* HfO2 (Pca21), Si on Hf's site next to Ti on Hf's site, charge -3, spin 3/2, about C1 symmetry, nucleus: O with 1 Si at 1.68 Å and 2 Hf at 2.17 to 2.22 Å, 3.65 Å from the atom with the most spin: r²SCAN on HSE06 geometries (remark: a state with opposed spins is lower; the ground state is unsure; the electron may be partly the host's own; the sign means little, as η is near 1) quadrupole coupling eQVzz/h of ¹⁷O 2.97 MHz
* MgO (Fm-3m), Ti on Mg's site, charge +1, spin 1/2, about D4h symmetry, nucleus: O with 1 Ti at 2.09 Å and 5 Mg at 2.12 to 2.14 Å, 2.09 Å from the atom with the most spin, mean of 4 alike: r²SCAN on HSE06 geometries quadrupole coupling eQVzz/h of ¹⁷O 0.83 MHz, net spin on the atom (in its Voronoi cell) 0.030 electrons
* θ-Al2O3 (C2/m), Hf on Al's site next to Mg on Al's site, charge +1, spin 1/2, on the Al site with 6 O at a mean 1.93 Å and the Al site with 6 O at a mean 1.93 Å, about C1 symmetry, nucleus: O with 3 Al at 1.77 to 1.87 Å, 2.6 Å from the atom with the most spin: r²SCAN on HSE06 geometries (remark: HSE06, which gave the structure, may spread the hole too far) quadrupole coupling eQVzz/h of ¹⁷O 3.16 MHz, net spin on the atom (in its Voronoi cell) 0.083 electrons
* monoclinic zirconium oxide, Ge–Ta complex (Ge_Zr–Ta_Zr), charge 0, spin 1/2, about C1 symmetry, nucleus: O with 1 Ge at 1.84 Å and 2 Zr at 2.07 to 2.17 Å, 1.84 Å from the atom with the most spin: r²SCAN on HSE06 geometries (remark: this charge is never the stable one) quadrupole coupling eQVzz/h of ¹⁷O -3.75 MHz, net spin on the atom (in its Voronoi cell) 0.080 electrons